crystal  symmetry  method  second-order elastic constant C33 [GPa]  second-order elastic constant C44 [GPa]  Poisson's ratio (Hill)  longitudinal wave speed cL in a polycrystal [km/s]  aggregate shear-wave velocity VS [km/s]  θD^el [K]
Mg7Ga  P-6m2  PBEsol  62.08  18.47  0.321  5.172  2.659  319.4